Calculated properties

r2SCAN predicts that CsAs4F13 [I-4, No. 82] has an rms atomic displacement of cesium per Cartesian direction at 298 K of 0.192 Å, an rms atomic displacement of arsenic per Cartesian direction at 298 K of 0.159 Å and an rms atomic displacement of fluorine per Cartesian direction at 298 K of 0.202 Å.
r2SCAN+rVV10 gives VP2S6 [P1, No. 1] an rms atomic displacement of vanadium per Cartesian direction at 298 K of 0.098 Å, an rms atomic displacement of phosphorus per Cartesian direction at 298 K of 0.093 Å and an rms atomic displacement of sulfur per Cartesian direction at 298 K of 0.108 Å.
r2SCAN predicts that BaBiRuO6 [P312, No. 149] has an rms atomic displacement of barium per Cartesian direction at 298 K of 0.103 Å, an rms atomic displacement of bismuth per Cartesian direction at 298 K of 0.081 Å, an rms atomic displacement of ruthenium per Cartesian direction at 298 K of 0.080 Å and an rms atomic displacement of oxygen per Cartesian direction at 298 K of 0.105 Å.
r2SCAN+U gives RbV(HPO3)2 [Cmc21, No. 36] an rms atomic displacement of rubidium per Cartesian direction at 298 K of 0.126 Å, an rms atomic displacement of vanadium per Cartesian direction at 298 K of 0.083 Å, an rms atomic displacement of hydrogen per Cartesian direction at 298 K of 0.159 Å, an rms atomic displacement of phosphorus per Cartesian direction at 298 K of 0.083 Å and an rms atomic displacement of oxygen per Cartesian direction at 298 K of 0.114 Å.
r2SCAN gives LaV3O9 [C2221, No. 20] an rms atomic displacement of lanthanum per Cartesian direction at 298 K of 0.094 Å, an rms atomic displacement of vanadium per Cartesian direction at 298 K of 0.113 Å and an rms atomic displacement of oxygen per Cartesian direction at 298 K of 0.161 Å.
r2SCAN gives Ca2BeGe2O7 [P-421m, No. 113] an rms atomic displacement of oxygen per Cartesian direction at 298 K of 0.114 Å.
r2SCAN+rVV10 gives Mg3MnTe4 [P-4m2, No. 115] an rms atomic displacement of magnesium per Cartesian direction at 298 K of 0.147 Å, an rms atomic displacement of manganese per Cartesian direction at 298 K of 0.145 Å and an rms atomic displacement of tellurium per Cartesian direction at 298 K of 0.136 Å.
r2SCAN+rVV10 gives bismuth triiodide (BiI3) [P-31m, No. 162] an rms atomic displacement of bismuth per Cartesian direction at 298 K of 0.149 Å and an rms atomic displacement of iodine per Cartesian direction at 298 K of 0.166 Å.